Calculated properties

Compound & Symmetry & Case & Theory & Remark & Result \\
\hline
ScInO3 & Pmn21 & - & DFT-HSE06 & doubtful & hole effective mass m_h* harmonically averaged over directions 2.543 m₀ \\
B3 beryllium selenide & - & (111) biaxial strain, ε = -3% & WC & - & V/N 16.1 Å³/atom \\
MnFePt₄Ga₂ & No. 123 & - & MACE-MPA-0 (machine-learned potential) & - & formation energy from the elements -0.48 eV atom⁻¹ \\
VCoSi & No. 166 & - & DFT-HSE06 & - & elastic constant C13 145.5 GPa; elastic constant C33 321.0 GPa; elastic constant C44 115.5 GPa; Voigt-Reuss-Hill Poisson ratio ν_VRH 0.299; longitudinal wave velocity of the polycrystalline aggregate 7.517 km/s; aggregate shear-wave velocity V_S 4.026 km/s \\